DFT results

| compound | case | theory | remark | result |
|---|---|---|---|---|
| amorphous SiO2 with 1.4 free OH per nm² | etch step (*O)3SiF + HF(g) + NH3(g) → (*O)2SiF2 + *OH + NH3(g) (HF breaking the Si-O back bond, with NH3 as the proton's relay), at the Si that starts bonded to F at 1.58, O at 1.62, O at 1.64 and O at 1.66 Å, whose 1.66 Å bond breaks, 1.45 nm² cell | HSE06-D3(BJ)//r2SCAN+rVV10 | one patch of a glass that a learned potential made; one site of one small amorphous model; the saddle covers only a later part of the step; the surface is metastable, as it has a lower form | calculated Eg of the thin slab at the TS, surface states included 6.58 eV |
| β-Si3N4(0001) with 6.0 NH2 and 6.0 NH per nm² | etch step (*N)2ZrF2 + HF(g) → (*N)ZrF3 + *NH (HF breaking the Zr-N back bond; once the site has reacted with 1 HF; Zr in place of the reacting Si atom; the site also has a dative bond to *NH; the site also has a dative bond to *NH2), 1.50 nm² cell | HSE06-D3(BJ)//r2SCAN+rVV10 | - | calculated E_gap (thin slab, incl. surface states, before reaction) 4.49 eV; E_HOMO − E_vac of the slab before reaction -5.35 eV; lowest unoccupied orbital energy of the initial slab on the absolute vacuum scale -0.86 eV; calculated band gap of the thin slab with adsorbed products, including surface states 4.68 eV |